First-principles data

compound, system, theory, remark, "infrared intensity (per cell, summed over both in-plane directions) [km/mol]"
α-cristobalite SiO2(101) with 4.9 single silanols per nm², "band of the twist of CH2 bonded to C and Ru (mixed with the rock of CH2 bonded to C and Ru; 2 modes per cell) at the reacting site after the step O-H* + Ru(EtCp)(dmpd) → O-Ru(dmpd)* + EtCpH (dmpd = 2,4-dimethylpentadienyl), 1.6 nm² cell", PBEsol, "not checked against measurements; the product may have lower forms; rough, from few k-points", 7.7